Computed values

crystal; space group; case; functional; remark; result
ordered Ta0.5Nb0.5C; No. 123; -; LDA; doubtful; N(E) within ~0.4 eV of EF 0.325 states/eV per atom
HfNbC2; No. 166; substitutional Mo on the Nb site, 1 out of 7; revTPSS; -; N(E) within ~0.4 eV of EF 0.315 states/eV per atom
BiScSTe2; No. 160; neutral Bi vacancy (site 1 of 2), 30 atoms per supercell; PBE+D3(BJ); -; N(E) within ~0.4 eV of EF 0.260 states/eV per atom
WTaO4; No. 113; neutral Ta vacancy, 24 atoms per supercell; SCAN; -; N(E) within ~0.4 eV of EF 0.336 states/eV per atom
WMoN2; Pmm2; -; PBE; -; N(E) within ~0.4 eV of EF 0.505 states/eV per atom
HfZr2N2; P2/m; -; r2SCAN; -; "N(E) within ~0.4 eV of EF 0.388 states/eV per atom; mixing energy relative to Hf3N2 and Zr3N2 in the R-3m structure -1.534 meV per atom"
HfZr2Ti3N6; No. 1; neutral Zr vacancy (site 2 of 2), 36 atoms per supercell; r²SCAN+SOC; -; N(E) within ~0.4 eV of EF 0.331 states/eV per atom
ordered Si1.5Ge0.5C; No. 25; neutral Si vacancy (site 3 of 4), 24 atoms per supercell; revPBE; -; N(E) within ~0.4 eV of EF 0.182 states/eV per atom